{"compound": "gas-phase formation of Rh(NH₂NH)(CO)₄ and H₂ from RhH(CO)₄ and N₂H₄ by protonolysis", "method": "ωB97X-D3(BJ)", "remark": "a species has a lower, rearranged form", "reaction entropy at 298 K and 1 bar [J/(mol K)]": -33.3, "zero-point contribution to the reaction enthalpy [kJ/mol]": -21.0}
{"compound": "non-crystalline In–Ga–Zn oxide with [In]:[Ga]:[Zn] = 5:1:6", "system": "O atom (bonded to 3 In; to 4 In without the defect; 2.65 Å from the defect) at an O vacancy holding one H (charge +1; as H on metal; the missing O was bonded to 1 In, 1 Ga and 1 Zn; nearest metals Ga at 1.8 Å, Zn at 2.0 Å, In at 2.5 Å, Zn at 3.3 Å and In at 3.8 Å)", "method": "r2SCAN", "remark": "not checked against measurements; a learned potential made the glass; without the cell's charged background, about 0.2 eV higher per unit of positive charge; with the core hole its sign may differ", "initial-state O 1s binding-energy shift (relative to its element's mean in the defect-free film) [eV]": -0.14, "initial-state O 1s binding-energy shift (relative to the same atom without the defect) [eV]": -0.13}
{"compound": "the aqueous cleavage of the Si-N bond of Si(NH2)3-NHSiF3 (a cluster model of silicon nitride) by HF with H3O⁺", "system": "3 further explicit waters, etchant at 1 mol/L, its parts already together, associative path", "method": "r2SCAN-D4/SMD//B3LYP-D4", "remark": "this method missed its lab check; in ωB97M-V/SMD it lies below a neighboring minimum, so is no barrier from that side", "Gibbs energy of the second transition state relative to the separated reactants (2 H transfers, 25 °C) [kJ/mol]": -48.7}
{"compound": "methylated amorphous SiO2 (a model of SiOCH), with 2.8 Si-CH3 and 1.4 OH per nm², carrying the product of O-H* + Ru(cymene)(chd) → O-Ru(cymene)(chd·H)*", "system": "reaction Ru(cymene)(chd·H)* + H2 → RuH(cymene)(chd·H)* + H* (with that H on an atom that held the fragment), 1.45 nm² cell, gas at 10 Pa", "method": "transition-state theory on rev-vdW-DF2//r2SCAN+rVV10", "remark": "not checked against measurements; a by-product's leaving isn't counted; a lower path may exist; a product has no bond to the surface, and might desorb; one patch of a glass that a learned potential made; other bonds change too; the product can fall back, so it assumes a further step that takes 1 s; the slab may have a lower form; with estimated vibrations", "log10 of the net rate per site in s⁻¹, ignoring competing reactions (150 °C)": -8.6, "log10 of the net rate per site in s⁻¹, ignoring competing reactions (250 °C)": -6.3, "log10 of the net rate per site in s⁻¹, ignoring competing reactions (350 °C)": -6.2, "log10 of the net rate per site in s⁻¹, ignoring competing reactions (450 °C)": -6.8}